DFT results

crystal  space group  case  theory  remark  cell spin magnetic moment [μ_B]  largest local magnetic moment (spin contribution) [μ_B]
BaCu$_3$O$_4$ (barium copper oxide)  No. 65  $\mathrm{In_{Cu}}$ (site 2 of 2), 1 in 12  r²SCAN  doubtful: the moment doesn't fit the electron count, so bands are partly filled on this k-mesh  3.698  0.554